First-principles data

Formula  Space group  Case  Functional  Remark  Result
tetragonal Al2SiTe  I-42d  -  r2SCAN  -  lattice parameter a 5.963 angstrom; unit-cell edge length c 11.90 angstrom
monoclinic Mg3Se2Te  Cc  -  r2SCAN  doubtful  hole effective mass (harmonic mean over directions) 0.939 m_e
hexagonal Mg3Y3PtCu2  P-62m  -  r2SCAN  -  DOS near E_F (about ±0.4 eV) 0.849 states/eV per atom
tetragonal Mg3Sc2Au2Zn  P-4m2  Hg incorporated on the Zn sublattice, 1 in 4  rVV10  -  DOS near E_F (about ±0.4 eV) 0.528 states/eV per atom
monoclinic AlVO4  P2/c  neutral interstitial Li atom, 24-atom cell  HSE06  -  computed largest E_g near the Fermi energy 2.020 eV; computed energy gap between occupied and unoccupied states 2.020 eV; net μ_spin per cell 1 μB; largest atomic spin magnetic moment 0.826 μB
monoclinic Sr2PtI  P2_1/m  -  PBEsol  without LO-TO splitting  highest phonon wavenumber at q = 0 (without LO–TO splitting) 148 1/cm
tetragonal Nb5In (101)  P4/mmm  9.6 Å film  r²SCAN+SOC  -  workfunction 3.56 eV
Ti3NbN4  Pm-3m  Fe substituting for Ti, 1 in 12  mBEEF  doubtful  net μ_spin per cell 3.305 μB